crystal	symmetry	system	method	remark	result
Au1 O2 Rh1	P6$_3$/mmc	(10$\bar{1}$0) surface plane, thickness t = 8.0 Å	PBEsol	doubtful	work function 4.93 eV
Ru1 Ti3	Fm$\bar{3}$m	(110) surface plane, thickness t = 11.0 Å	HSE06	doubtful: the cells may be in different spin or electronic states, so their differences needn't come from the stated change	net magnetic moment 0.88 μB per atom
Sc3 Sn1	Pm$\bar{3}$m	-	LDA	-	density of states within about 0.2 eV of the Fermi level 1.930 states/eV per atom; mean Fermi velocity 1.944 10⁵ m/s
double perovskite La$_2$CoPtO$_6$	-	substitutional In impurity at the Co site, 1/4 substitution	r2SCAN+rVV10	-	net spin moment of the cell 8 μB; largest spin moment on one atom 2.556 μB
NbW6Mo5	Immm	(001) surface, 20.1 Å film	BEEF-vdW	doubtful	density of states within about 0.2 eV of the Fermi level 0.613 states/eV per atom
Ti2CoCu3Al2	Pm	neutral Ti vacancy (next to 4 Al, 6 Cu and 4 Ti), 32-atom cell, from the pure elements	PBEsol	-	formation energy 1.95 eV
Na5InO4	Pmmn	(010) surface, 7.6 Å film	HISS	-	ionization potential 4.86 eV
Fe3 Mn1 Ni6	P2$_1$/m	-	r2SCAN	-	net magnetic moment 1.65 μB per atom
ordered In$_{0.625}$Al$_{0.375}$Sb	Pm	neutral vacancy on the In sublattice (site 4 of 5), 32 atoms/cell	r2SCAN	-	mean outward shift of the defect site's first shell of neighbours -0.302 Å; largest shift of a host atom 0.362 Å
B3 Nb2	Cmcm	substitutional Zr impurity at the Nb site (7-fold site), with 25% zirconium	r2SCAN	-	lattice constant a 3.357 Å; lattice constant b 19.82 Å; lattice constant c 3.144 Å; mean distance from the doped site to its 7 nearest neighbours 2.496 Å; change in volume per atom 3.666 %
K1 Rb1 S1	Pnma	-	N12-SX	-	calculated band gap 3.27 eV
Ge2 Ru2 Zr1	I4/mmm	-	MS-PBEl	-	volume 16.5 Å³ per atom